First-principles data

HSE gives tin yttrium sulfide (SnY4S7) (space group P-3m1) (at 1.5 GPa) a computed minimum direct band gap of 2.039 eV. HSE predicts that the Rb-K-Cu-Bi compound RbK4CuBi2 (space group R-3m) has a computed minimum direct band gap of 1.002 eV, a G_Hill of 3.92 GPa, an E_Hill of 10.79 GPa, an elastic stiffness coefficient c11 of 29.16 GPa, an elastic stiffness coefficient c12 of 11.00 GPa and an elastic stiffness coefficient c13 of 3.62 GPa. TPSSh predicts that cesium potassium rhodium fluoride (Cs2KRhF6) (space group Fm-3m) has a computed minimum direct band gap of 3.766 eV. GGA-PBEsol gives ramsdellite-type TiO2 (+2% biaxial strain in the (100) plane) a computed minimum direct band gap of 2.599 eV. As measured, unstrained TiO2 (anatase, I41/amd) has a smallest direct gap of 3.5 eV. HSE06+D3 predicts that C2H2N2O (space group Pnma) has a computed minimum direct band gap of 5.464 eV. optB88-vdW gives CFN (space group P4/nmm) a computed minimum direct band gap of 5.603 eV. HSE predicts that In3Ga4BP8 (space group P3m1) has a computed minimum direct band gap of 0.418 eV. HSE gives strontium magnesium oxide (SrMgO4) (space group C2) a computed minimum direct band gap of 5.399 eV. GW (G0W0 from r2SCAN) predicts that CaGe4O9 (space group C2) (-0.5% biaxial strain in the (010) plane) has a computed minimum direct band gap of 5.825 eV. rVV10 predicts that Sn2CdO2I2 (space group C2/m) (on the lattice of Pb2CdO2I2) has a computed minimum direct band gap of 1.795 eV. HSE gives Ni4SnSiO8 (space group F-43m) (spins up-up-down-down) a computed minimum direct band gap of 3.353 eV, a largest local magnetic moment (spin contribution) of 1.711 Bohr magnetons and a magnetic energy difference E − E(FM start) of 7.875 meV per Ni atom. rev-vdW-DF2 gives Ge3Cl4Br2 (space group P-3m1) (on the lattice of Sn3Cl4Br2) a computed minimum direct band gap of 2.419 eV.